First-principles data

r²SCAN+rVV10//rev-vdW-DF2 gives H2* → 2 H* on O-precovered Ru(10-15) (11.8 O/nm²) (A = 1.35 nm²) (remark: the same calculation in rev-vdW-DF2 missed its lab check on clean surfaces' barriers; the search may have missed a lower arrangement of the layer; no saddle, and the path may rise further; the top lies below the separated reactants or products) a barrier along the proposed path, relative to the adsorbed reactant of 0.10 eV, a highest energy on the proposed pathway, referenced to products adsorbed on separate slabs of -0.10 eV and a peak energy of the proposed reaction pathway with respect to the gaseous reactant of -0.46 eV.
optB88-vdW//rev-vdW-DF2 gives the reaction RuO4* → RuO3* + O* on Al-terminated RuAl(100) precovered with 2.8 CH3CH(CH2)CH3 per nm² (A = 1.07 nm²) (remark: the same calculation in rev-vdW-DF2 missed its lab check on clean surfaces' barriers; the surface itself rearranges; the layer rearranges into a higher form than its reference, and a lower one may exist; the barrier may be too high, as the path starts above the reactants' lowest state; no saddle, and the path may rise further) a barrier along the proposed path, relative to the adsorbed reactant of 0.86 eV.
optB88-vdW//rev-vdW-DF2 gives detachment of the CCHCHCHCHCH ring from Mo(cyclo[CCHCHCHCHCH])* on Mo(111), with both the ring and Mo remaining adsorbed (remark: the same calculation in rev-vdW-DF2 missed its lab check; no saddle was found on the path) a barrier along the proposed path, relative to the adsorbed reactant of 1.16 eV.
rev-vdW-DF2 gives the reaction NiF* → Ni* + F* on Ni/Si-terminated NiSi(111) (remark: this method missed its lab check; a bond is so stretched that an adsorbate may be little more than its pieces; no saddle was found on the path) a barrier along the proposed path, relative to the adsorbed reactant of 0.00 eV.
optB88-vdW//rev-vdW-DF2 predicts that decomposition of adsorbed CHCOH to adsorbed COH and adsorbed CH on the Rh(111) surface (remark: the same calculation in rev-vdW-DF2 missed its lab check; no saddle, as the path falls straight to the products) has a barrier along the proposed path, relative to the adsorbed reactant of 0.50 eV and a peak energy of the proposed reaction pathway with respect to the gaseous reactant of -2.88 eV.
optB88-vdW//rev-vdW-DF2 gives TaNBr3(ads) → TaNBr2(ads) + Br(ads) on ε-TaN(10-11) (N termination) (remark: the same calculation in rev-vdW-DF2 missed its lab check; no saddle was found on the path) a barrier along the proposed path, relative to the adsorbed reactant of 0.00 eV.
RPBE//rev-vdW-DF2 gives SiH3SiHSiH3* dissociation into SiH3SiH* and SiH3* on the Co/Si-terminated CoSi2(110) surface (remark: an adsorbate has partly split; the barrier may be far too high, as the path may not begin at the reactant's lowest pose; no saddle, as the path falls straight to the products) a barrier along the proposed path, relative to the adsorbed reactant of 0.51 eV.
r²SCAN+rVV10//rev-vdW-DF2 gives the reaction SiHF3* → SiF3* + H* on Si-terminated TaSi2(10-12) (remark: the same calculation in rev-vdW-DF2 missed its lab check; no saddle, as the path falls straight to the products; the top lies below the separated reactants or products) a barrier along the proposed path, relative to the adsorbed reactant of -0.10 eV and a peak energy of the proposed reaction pathway with respect to the gaseous reactant of -0.37 eV.
r²SCAN+rVV10//rev-vdW-DF2 gives the reaction MoH(Cp)* → MoH* + (Cp)* on Si-terminated tetragonal MoSi2(112) (remark: the same calculation in rev-vdW-DF2 missed its lab check; no saddle, and the path may rise further) a barrier along the proposed path, relative to the adsorbed reactant of 1.79 eV.
optB88-vdW//rev-vdW-DF2 predicts that the loss of one CH3CH(CH2)CH3 ligand from Al(CH3CH(CH2)CH3)2I* to form Al(CH3CH(CH2)CH3)I* and CH3CH(CH2)CH3* on aluminum-terminated Al3Ti(110) (remark: the same calculation in rev-vdW-DF2 missed its lab check; no saddle, as the path falls straight to the products; the top lies below the separated reactants or products) has a barrier along the proposed path, relative to the adsorbed reactant of -0.08 eV and a peak energy of the proposed reaction pathway with respect to the gaseous reactant of -1.58 eV.
RPBE//rev-vdW-DF2 predicts that the decomposition SiCl3* → SiCl2* + Cl* over MnP-structured RhSi (011), Si termination, axes b < a < c (remark: no saddle, as the path falls straight to the products; the top lies below the separated reactants or products) has a barrier along the proposed path, relative to the adsorbed reactant of -0.09 eV.
r²SCAN+rVV10//rev-vdW-DF2 gives the decomposition of chemisorbed or physisorbed Al(C2H5)2Br to surface-bound Al(C2H5)2 and Br on Al/Sc-terminated Al3Sc(111) (remark: the same calculation in rev-vdW-DF2 missed its lab check; an earlier saddle may be higher; no saddle was found on the path; the top lies below the separated reactants or products) a barrier along the proposed path, relative to the adsorbed reactant of -0.06 eV and a peak energy of the proposed reaction pathway with respect to the gaseous reactant of -1.84 eV.